Computed values

At the DFT-PBEsol level, In<sub>4</sub>AlAs<sub>3</sub>Sb<sub>2</sub> (space group Imm2, orthorhombic) shows a θ<sub>D</sub> from the mean sound velocity of 232.2 K.